Calculated properties

HSE gives a Ga vacancy near the interface of Si3N4 on polar Al0.25Ga0.75N (5.8 Å into the Al0.25Ga0.75N from interface 1, the metal face, (0001), of Al0.25Ga0.75N against Si3N4, at a site bonded to 4 N) (remark: one site in one model; the defect moves or rebonds away from this site) a total spin magnetic moment (q = +2) of 1 μB, a d_min(N–N) across the vacancy, q = +2 of 1.43 Å and a Hirshfeld spin population of the most spin-polarized atom, N, charge state +2 of 0.60 μB.

HSE predicts that interstitial O near the interface of orthorhombic Hf0.5Zr0.5O2(100) on amorphous SiO2 (1.2 Å into the amorphous SiO2 from interface 1, bonded to 1 O + 1 Si at charge +2, bonded to 1 Hf + 1 Si at charge -2, Fermi level at the VBM of orthorhombic Hf0.5Zr0.5O2, against O2 molecules) (remark: one site in one model; not converged with the cell's size; not checked against measurements) has a ΔHf (q = -2) of 5.65 eV.

G₀W₀@r2SCAN + r2SCAN relaxation energies gives interstitial Pd in ScAl7N8 (Cm) (an ordered alloy) (remark: a lower state may be missing; less sure for a partly filled d or f shell; an unsure finite-size correction; the carriers may be the host's own; a charge may not be stable; the host's gap may be too narrow; not converged with the cell's size; not checked against measurements) a (4+/3+) defect level above the top of the valence band of 0.55 eV.

PBE0-D3(BJ)//ωB97X-D3(BJ) predicts that the hmds⁻-forming DEA pathway of gaseous GeH3(hmds), e⁻ + GeH3(hmds) → GeH3 + hmds⁻ (hmds: bis(trimethylsilyl)amido) (remark: not checked against measurements) has a 0 K thermochemical limit for the reaction of 1.22 eV.